Calculated properties

DFT (PBEsol) run on fcc titanium(001), 10.3 Å film finished: density of states within about 0.2 eV of the Fermi level = 1.974 states/eV per atom
DFT (PBEsol) run on VTiSi4 in Amm2, orthorhombic finished: density of states within about 0.2 eV of the Fermi level = 0.533 states/eV per atom
DFT (PBEsol) run on AuPd in R-3m, rhombohedral (remark: doubtful) finished: density of states within about 0.2 eV of the Fermi level = 0.675 states/eV per atom
DFT (PBE) run on Sn4Cu, (110) film, about 8 Å thick (remark: doubtful) finished: density of states within about 0.2 eV of the Fermi level = 0.400 states/eV per atom
DFT (PBEsol) run on SnCu3 in P6_3/mmc, hexagonal finished: density of states within about 0.2 eV of the Fermi level = 0.252 states/eV per atom
WC run on NiFeB2 in Amm2, orthorhombic finished: density of states within about 0.2 eV of the Fermi level = 0.387 states/eV per atom, mean Fermi velocity = 3.457 10⁵ m/s, spin polarisation near the Fermi level = 8.59 %, largest spin moment on one atom = 1.163 μB
DFT (PBEsol) run on VMoNi4 in C2/m finished: density of states within about 0.2 eV of the Fermi level = 0.786 states/eV per atom
DFT (PBE) run on L12 Ni3Fe in Pm-3m, (111) surface, 6.1 Å film finished: density of states within about 0.2 eV of the Fermi level = 0.949 states/eV per atom, largest spin moment on one atom = 2.997 μB